{"compound": "Fe₅Na₃O₉", "space_group": "P-1, No. 2", "method": "r2SCAN+U", "remark": "the magnetic order is undecided", "largest atomic moment [μB]": 4.00, "magnetisation [T]": 0.00, "lead of parallel spins over the best other order [meV per magnetic atom]": -32}
{"compound": "LiO₄TiV", "space_group": "C2/m, No. 12", "method": "r2SCAN+U", "largest atomic moment [μB]": 1.46, "magnetisation [T]": 0.00, "lead of parallel spins over the best other order [meV per magnetic atom]": -21}
{"compound": "NiO₃Tl", "space_group": "Pnma, No. 62", "method": "r²SCAN", "largest atomic moment [μB]": 0.97, "magnetisation [T]": 0.22, "size of the spin polarisation at Fermi level [%]": 100, "lead of parallel spins over the best other order [meV per magnetic atom]": 15}
{"compound": "CrLa₂N₆Re", "space_group": "Fm-3m, No. 225", "method": "r²SCAN", "largest atomic moment [μB]": 0.62, "magnetisation [T]": 0.00, "size of the spin polarisation at Fermi level [%]": 0.0, "lead of parallel spins over the best other order [meV per magnetic atom]": -14}
{"compound": "As₂MgMn₃", "space_group": "P4/nmm, No. 129", "method": "r²SCAN", "largest atomic moment [μB]": 4.11, "magnetisation [T]": 0.34, "size of the spin polarisation at Fermi level [%]": 85, "lead of parallel spins over the best other order [meV per magnetic atom]": -130}
{"compound": "fcc Sr", "method": "r²SCAN", "largest atomic moment [μB]": 0.06, "magnetisation [T]": 0.04, "size of the spin polarisation at Fermi level [%]": 3, "lead of parallel spins over the best other order [meV per magnetic atom]": 9}
{"compound": "Ca₃Fe₄O₁₂Ti", "space_group": "Cm, No. 8", "method": "r²SCAN", "remark": "the magnetic order is undecided", "largest atomic moment [μB]": 3.38, "magnetisation [T]": 0.00, "size of the spin polarisation at Fermi level [%]": 0.0}
{"compound": "ZnMnO3", "space_group": "R3c", "method": "r2SCAN+U", "largest atomic moment [μB]": 2.68, "magnetisation [T]": 0.73, "lead of parallel spins over the best other order [meV per magnetic atom]": 6}